DFT results

| compound | symmetry | case | theory | remark | result |
|---|---|---|---|---|---|
| MoMn8Ni9Al18(1 1 0) slab | C2/m, no. 12 | - | r2SCAN meta-GGA | - | E_surf 1.90 J m-2 |
| CaNiIn2 | Cmcm, no. 63 | - | r2SCAN+rVV10 | - | mass per unit volume 6.50 g/cc; signed distance to the hull of all other phases (positive above) 0 meV/atom; cohesive energy of the solid 3.55 eV per atom; density of states at the Fermi level 0.46 per eV per atom |
| Hg3W2O9 | P21/m, no. 11 | - | HSE06 hybrid DFT | - | electronic dielectric constant 3.00; frequency of the lowest Γ-point optical mode 10 cm-1; highest phonon frequency at Γ with the non-analytical term correction 1021 cm-1 |
| ZrVAl | Amm2 | - | r2SCAN meta-GGA | - | largest local moment 2.05 Bohr magnetons; magnetization 0.00 T; Fermi-level spin polarization magnitude 0.00 % |
| ordered Cd0.25Zn0.75Se | P-43m, no. 215 | point defect Cl_i | r2SCAN meta-GGA | with the framework broken | E_bind (single Cl interstitial) -1.35 eV |
| V6MnSi(2 1 0) slab | Pm-3, no. 200 | - | r2SCAN meta-GGA | on (210), with the saddle 0.85 eV below the gas | r2SCAN activation energy for H2O dissociation from the gas phase 0.00 eV |
| Zr27AsTe26 | P-6m2, no. 187 | - | r2SCAN meta-GGA | - | ΔEf -1.05 eV per atom |
| V3O5(1 0 0) slab | P2/c, no. 13 | - | r2SCAN+U | may be polar | E_surf 1.30 J m-2 |